DFT results

compound, symmetry, case, method, remark, result
C16H14O7, P-1, -, r2SCAN+rVV10 shifted to the HSE06 gap, -, theoretical onset–gap separation (E_onset − E_gap) 0.03 eV; energy at which direct absorption first reaches 10 per micrometre 2.61 eV; direct optical absorption coefficient α at λ = 589 nm 0.00 per μm; η_max of an ideal 0.5 μm thick solar cell (direct transitions only) 6.9 %
monoclinic CoBaF₄, Cc, -, r2SCAN+U, -, barium electric field gradient (Vzz) 13.7 ×10²¹ V/m²; η of the EFG at Ba 0.29; magnitude of e²qQ/h at the Ba site 78.2 MHz; highest Ba NQR frequency 39.7 MHz; cobalt electric field gradient (Vzz) 9.66 ×10²¹ V/m²; η of the EFG at Co 0.17
orthorhombic La₃BSe₆, Cmc2₁, -, r2SCAN+rVV10, -, electron effective mass me* along the a direction 0.56 m0; electron m* (∥ c) 2.0 m0; conduction-band effective mass along b 2.0 m0
Sc8P3Te3Se, R-3m, -, r2SCAN meta-GGA, -, "abs. cross section per particle volume (small sphere in water, 400–700 nm) 15 μm²/μm³; abs. cross section per particle volume (small sphere in water, 700–1350 nm) 11 μm²/μm³"
rhombohedral Al₄Pt₃Pd, R3, -, r2SCAN meta-GGA, -, reflectance trough wavelength 500 nm; dip reflectance 44 %
tetragonal AlPt₄Mg₂Si₃, P-4m2, -, r2SCAN meta-GGA, -, N(EF) 0.44 per eV per atom
rhombohedral CuZnTiP₃O₁₂, R3c, -, r2SCAN meta-GGA, -, stiffness matrix element C11 248 GPa; stiffness matrix element C12 113 GPa; stiffness matrix element C13 93.2 GPa; stiffness matrix element C33 214 GPa; stiffness matrix element C44 44.6 GPa; stiffness matrix element C14 -2.1 GPa
orthorhombic Rh₆La₂GeB, Pmmn, -, r2SCAN meta-GGA, -, reflectivity for light of wavelength 450 nm 51 %; reflectivity for light of wavelength 550 nm 52 %; reflectivity for light of wavelength 633 nm 55 %; reflectivity for light of wavelength 650 nm 56 %
Hf2Si, P-62m, -, r2SCAN meta-GGA, -, unscreened plasma frequency 3.05 eV; root-mean-square Fermi velocity 4.51 ×10⁵ m/s; resistivity–mean free path product (ρλ) 24.0 ×10⁻¹⁶ Ω m²; lowest free-carrier plasma energy 2.00 eV; plasma frequency along the direction where it is highest 4.46 eV; ρλ product along the best axis 10.9 ×10⁻¹⁶ Ω m²
orthorhombic NpCdBa₂S₅, Cmc2₁, neptunium-237 Mössbauer spectra, r2SCAN+rVV10, -, Np Mössbauer isomer shift with respect to NpAl₂ -2 mm/s
LiNi2AtO6, R3, -, r2SCAN+U shifted to the HSE06 gap, -, static index of refraction (electronic only) 2.32; optical permittivity ε_opt 5.38; RI at 589 nm 2.72; long-wavelength birefringence 0.063; birefringence (λ = 589 nm) 0.078; energy at which direct absorption first reaches 1 per micrometre 1.91 eV
monoclinic CuPbCsS₂, P2/c, -, r2SCAN+rVV10, -, energy separation between the two highest valence bands 0.50 eV
tetragonal SnZnRh₂, P4/mmm, -, r2SCAN meta-GGA, -, avg. Bader charge (Rh) -0.64 e; avg. Bader charge (Zn) 0.51 e; avg. Bader charge (Sn) 0.76 e
orthorhombic Sn₄Zn₄Ba₃, Immm, -, r2SCAN meta-GGA, -, E_form -0.55 eV per atom
tetragonal Sr₂Cs₃I₂Cl₅, I4/mmm, -, r2SCAN+rVV10, -, number of 5p electrons per cesium atom in filled states 6.0; Cs 5p-band center vs. VBM (occupied states) -6.96 eV; number of 5p electrons per iodine atom in filled states 5.7; I 5p-band center vs. VBM (occupied states) -0.36 eV; number of 3p electrons per chlorine atom in filled states 5.8; Cl 3p-band center vs. VBM (occupied states) -1.96 eV
orthorhombic PtPdNb, Pmmm, -, r2SCAN meta-GGA, -, number of 4d electrons per niobium atom in filled states 4.1; band center ε_4d − EF of occupied Nb states -2.74 eV; number of 4d electrons per palladium atom in filled states 9.2; band center ε_4d − EF of occupied Pd states -3.44 eV; number of 5d electrons per platinum atom in filled states 8.9; band center ε_5d − EF of occupied Pt states -3.71 eV
orthorhombic Sn₄InTe₅, Immm, -, r2SCAN+rVV10, -, unscreened plasma frequency 2.79 eV; root-mean-square Fermi velocity 6.11 ×10⁵ m/s; resistivity–mean free path product (ρλ) 42.8 ×10⁻¹⁶ Ω m²; lowest free-carrier plasma energy 2.66 eV; plasma frequency along the direction where it is highest 2.91 eV; ρλ product along the best axis 40.8 ×10⁻¹⁶ Ω m²
monoclinic BiYO₂S, P2₁/m, -, r2SCAN meta-GGA, -, conduction-band effective mass along b 0.56 m0; effective electron mass at 9° to the [10−1] direction 0.58 m0; effective electron mass at 2° to the [101] direction 2.9 m0
orthorhombic RuMn₃, Cmcm, -, r2SCAN meta-GGA, -, avg. Bader vol. (Mn) 12.3 Å^3; avg. Bader vol. (Ru) 18.7 Å^3
triclinic Mn₈MoNb₃, P1, -, r2SCAN meta-GGA, -, E_form 0.00 eV per atom
Na2InCl5, Cmcm, -, r2SCAN+rVV10, -, effective mass of electrons 0.68 m0
C8H10O4, P-1, -, r2SCAN+rVV10 shifted to the HSE06 gap, -, theoretical onset–gap separation (E_onset − E_gap) 0.06 eV; energy at which direct absorption first reaches 10 per micrometre 3.37 eV; direct optical absorption coefficient α at λ = 589 nm 0.00 per μm; η_max of an ideal 0.5 μm thick solar cell (direct transitions only) 1.9 %
monoclinic BiNiZr₃, P2₁/m, -, r2SCAN meta-GGA, -, dNN(Ni–Ni) 2.37 Å; shortest Zr–Ni bond length 2.41 Å; shortest Zr–Bi bond length 3.00 Å
monoclinic Pt₃BaP₂, C2/m, -, r2SCAN meta-GGA, -, mean atomic volume 20.3 Å3/atom
Sr4Al5Ge6, Cmc21, -, r2SCAN meta-GGA, -, resistivity–mean free path product along the worst axis 82.2 ×10⁻¹⁶ Ω m²
orthorhombic PdCaAs₂, Cmcm, -, r2SCAN meta-GGA, "metallic, and in good metals electrons carry most of the heat", bulk/shear modulus ratio 3.94; longitudinal sound velocity 4.24 km/s; S-wave velocity VS 1.85 km/s; mean sound velocity vm 2.09 km/s; Debye temperature TD 226 K; theoretical minimum κL 0.58 W/(m·K)
monoclinic UBaTe₆, P2₁/c, -, r2SCAN+rVV10, -, electron DOS effective mass 2.6 m0; conduction band effective density of states Nc at 300 K 1.1e+20 cm⁻³; energy separation to the next conduction band of the same spin 0.00 eV; hole effective mass 2.8 m0; hole density-of-states effective mass 5.5 m0; valence band effective density of states Nv at 300 K 3.3e+20 cm⁻³
tetragonal SnAuAg₂Se₄, I-42m, -, r2SCAN+rVV10, -, reflectance trough wavelength 530 nm; dip reflectance 16 %
SnAs2Po4, R-3m, -, r2SCAN+rVV10, -, mean atomic volume 30.9 Å3/atom
KNO3, R3m, -, r2SCAN meta-GGA, -, bulk modulus 18 GPa
orthorhombic GaCdTlF₆, Imma, -, r2SCAN shifted to the HSE06 gap, -, energy at which direct absorption first reaches 1 per micrometre 5.95 eV; theoretical onset–gap separation (E_onset − E_gap) 0.26 eV; energy at which direct absorption first reaches 10 per micrometre 6.02 eV; direct optical absorption coefficient α at λ = 589 nm 0.00 per μm; η_max of an ideal 0.5 μm thick solar cell (direct transitions only) 0.0 %
monoclinic HgCa₂Cl₆, C2/m, -, r2SCAN+rVV10 shifted to the HSE06 gap, -, index of refraction at 29° to the a-axis for a wavelength of 589 nm 1.80; refractive index at 589 nm at 39° to the c axis 1.84; index of refraction for b-polarized light (589 nm) 1.85